Simulation summary

Formula  System  Theory  Remark  Result
atomic I adsorbed on Ni/Si-terminated NiSi(111) precovered with 6.9 Cl per nm²  1.16 nm² cell  rev-vdW-DF2  this method missed its lab check on clean surfaces  E<sub>ad</sub> (negative = bound) -2.16 eV; weakening of adsorption relative to the clean surface (positive if weaker) 0.64 eV
SiH3⁻ formation from Mn(SiH3)(CO)5 by gas-phase DEA with loss of neutral Mn(CO)5  -  PBE0-D3(BJ)//ωB97X-D3(BJ)  not checked against measurements  thermochemical threshold E<sub>th</sub>(0 K) 1.21 eV